First-principles data

PbSnO2S in #107 | SevenNet-l3i5 (machine-learned potential) | wavenumber of the lowest-lying optical phonon at the Brillouin zone centre (negative if imaginary): -129.6 1/cm
In2GaP2Bi in #156 | LDA | wavenumber of the lowest-lying optical phonon at the Brillouin zone centre (negative if imaginary): 35.74 1/cm
Al6N5Sb in #156 | SevenNet-0 (machine-learned potential) | wavenumber of the lowest-lying optical phonon at the Brillouin zone centre (negative if imaginary): 20.12 1/cm
hcp elemental ruthenium, under biaxial strain of +1.5% in the (0001) plane | PBEsol | wavenumber of the lowest-lying optical phonon at the Brillouin zone centre (negative if imaginary): 195.0 1/cm
Ir-Pb compound Ir3Pb in #221 | rev-vdW-DF2 | wavenumber of the lowest-lying optical phonon at the Brillouin zone centre (negative if imaginary): 46.88 1/cm
SnSrRu2O6 in Imm2 | SevenNet-0 (machine-learned potential) | wavenumber of the lowest-lying optical phonon at the Brillouin zone centre (negative if imaginary): 97.20 1/cm
monoclinic indium(II) selenide, at 1 gigapascals | r²SCAN+rVV10 | wavenumber of the lowest-lying optical phonon at the Brillouin zone centre (negative if imaginary): 56.68 1/cm
Pb3Si3N8 in #6 | PET-OMat-S (machine-learned potential) | wavenumber of the lowest-lying optical phonon at the Brillouin zone centre (negative if imaginary): -55.00 1/cm
B2 NiAl in Pm-3m, +1% biaxial strain in the (001) plane | PBEsol | wavenumber of the lowest-lying optical phonon at the Brillouin zone centre (negative if imaginary): 298.9 1/cm
SrCaAsI in #25 | PBEsol | wavenumber of the lowest-lying optical phonon at the Brillouin zone centre (negative if imaginary): 29.09 1/cm
dhcp aluminium | EAM (force field) | wavenumber of the lowest-lying optical phonon at the Brillouin zone centre (negative if imaginary): 77.26 1/cm
silver indium chloride AgInCl4 in #12, under biaxial strain of -1.5% in the (100) plane | LDA | wavenumber of the lowest-lying optical phonon at the Brillouin zone centre (negative if imaginary): 38.68 1/cm
GaBP2 in #156, [0001] axis strained uniaxially by -2% | PET-MAD-S 1.6 (machine-learned potential) | wavenumber of the lowest-lying optical phonon at the Brillouin zone centre (negative if imaginary): 131.2 1/cm
WCrSb2 in P-6m2 | MACE-MPA-0 (machine-learned potential) (remark: not the ground state; doubtful: it relaxed to a cell whose proportions differ from the given one's by over 8%) | wavenumber of the lowest-lying optical phonon at the Brillouin zone centre (negative if imaginary): 133.3 1/cm
RuB2 in Pmmn, -2.4% uniaxial strain along [100] | PBEsol | wavenumber of the lowest-lying optical phonon at the Brillouin zone centre (negative if imaginary): 143.6 1/cm
potassium copper hydride KCuH3 in #140, under biaxial strain of -1.5% in the (001) plane | PET-OMAD-S (machine-learned potential) | wavenumber of the lowest-lying optical phonon at the Brillouin zone centre (negative if imaginary): 92.32 1/cm
CuAu-I ordered In0.5Ga0.5As in #115, [110] axis strained uniaxially by +3% | PBE | wavenumber of the lowest-lying optical phonon at the Brillouin zone centre (negative if imaginary): 59.31 1/cm
TiSi (titanium monosilicide) in #65, under biaxial strain of -0.5% in the (010) plane | MACE-MPA-0 (machine-learned potential) | wavenumber of the lowest-lying optical phonon at the Brillouin zone centre (negative if imaginary): 143.1 1/cm
cuprite (red copper oxide) | PBE | wavenumber of the lowest-lying optical phonon at the Brillouin zone centre (negative if imaginary): 67.00 1/cm
Mg2SiO4 (dimagnesium silicate) in #164 | r2SCAN | wavenumber of the lowest-lying optical phonon at the Brillouin zone centre (negative if imaginary): 155.4 1/cm
ordered Ga0.75Al0.25Sb in #115 | PET-OMAD-S (machine-learned potential) | wavenumber of the lowest-lying optical phonon at the Brillouin zone centre (negative if imaginary): 49.02 1/cm
CdBeSSe in #156 | RPBE+U | wavenumber of the lowest-lying optical phonon at the Brillouin zone centre (negative if imaginary): 78.90 1/cm
Sb2SeTe2, sheet, +0.5% biaxial strain in its plane | PET-OMat-S (machine-learned potential) | wavenumber of the lowest-lying optical phonon at the Brillouin zone centre (negative if imaginary): 46.77 1/cm
Ga2PAs in P3m1, +4.5% shear strain between [11-20] and [1-100] | PBEsol+D3 | wavenumber of the lowest-lying optical phonon at the Brillouin zone centre (negative if imaginary): 57.41 1/cm
ordered Ta0.25Nb0.75C in #12 | MACE-MPA-0 (machine-learned potential) | wavenumber of the lowest-lying optical phonon at the Brillouin zone centre (negative if imaginary): 103.6 1/cm
TaTe4 (tantalum tetratelluride) in #124, under biaxial strain of -1.2% in the (001) plane | PET-MAD-S 1.6 (machine-learned potential) | wavenumber of the lowest-lying optical phonon at the Brillouin zone centre (negative if imaginary): 56.72 1/cm
NiPtCu6 in Fm-3m | EAM (force field) | wavenumber of the lowest-lying optical phonon at the Brillouin zone centre (negative if imaginary): 94.76 1/cm
In2SbCl in #31, [010] axis strained uniaxially by -2% | PBEsol | wavenumber of the lowest-lying optical phonon at the Brillouin zone centre (negative if imaginary): 13.77 1/cm
In-Al compound InAl5 in #12 | PBEsol | wavenumber of the lowest-lying optical phonon at the Brillouin zone centre (negative if imaginary): 77.35 1/cm
Ru-Ni-Al compound RuNiAl2 in #123, [001] axis strained uniaxially by +1.6% | PET-OMat-S (machine-learned potential) | wavenumber of the lowest-lying optical phonon at the Brillouin zone centre (negative if imaginary): 159.6 1/cm
FeRu3PtNi3 in P-4m2 | PET-OMat-S (machine-learned potential) | wavenumber of the lowest-lying optical phonon at the Brillouin zone centre (negative if imaginary): 115.9 1/cm
ordered Si0.5Ge0.5 in #51, under biaxial strain of -1.2% in the (100) plane | Tersoff (force field) | wavenumber of the lowest-lying optical phonon at the Brillouin zone centre (negative if imaginary): 179.9 1/cm